Calculated properties

PBEsol gives a (100) film of HfWSi (about 10 Å thick) a DOS within ~0.2 eV of EF of 0.615 states/eV per atom.

r2SCAN+SOC gives the (010) facet of In₄PdIrBa₂ (space group Amm2) (11.3 Å film) a DOS within ~0.2 eV of EF of 0.572 states/eV per atom.

PBEsol predicts that the (110) facet of RuWTi₂ (space group P4/mmm) (6.5 Å film) has a DOS within ~0.2 eV of EF of 1.440 states/eV per atom.

LDA gives the (010) facet of Ni₃Pd (space group C2/m) (7.7 Å film) a DOS within ~0.2 eV of EF of 1.828 states/eV per atom, a near-EF spin polarization of -81.30 % and a maximum site-projected spin moment of 0.839 Bohr magnetons.

PBEsol predicts that the (100) facet of PtPdGe (space group I-4m2) (4.0 Å film) (remark: doubtful) has a DOS within ~0.2 eV of EF of 0.478 states/eV per atom.

LDA gives the (001) facet of Au₂Nb (space group Cmcm) (7.2 Å film) a DOS within ~0.2 eV of EF of 0.710 states/eV per atom.

MS-B86bl gives the (001) facet of Cu₂Mg₂Ca (space group C2/m) (10.0 Å film) a DOS within ~0.2 eV of EF of 0.448 states/eV per atom.

r²SCAN predicts that In₃Ag₂RhLa₃ (space group P-62m) has a DOS within ~0.2 eV of EF of 0.896 states/eV per atom.

r2SCAN+SOC gives the (100) facet of Cu₂HfSi₂ (space group I4/mmm) (7.4 Å film) a DOS within ~0.2 eV of EF of 0.482 states/eV per atom.

r²SCAN predicts that the (001) facet of RhLaGe (space group C2/m) (15.6 Å film) has a DOS within ~0.2 eV of EF of 0.486 states/eV per atom.

r²SCAN gives Cu₂NiLa (space group P-1) a DOS within ~0.2 eV of EF of 0.528 states/eV per atom.

r²SCAN gives AlTiLaGe₂ (space group I-4m2) a DOS within ~0.2 eV of EF of 0.655 states/eV per atom.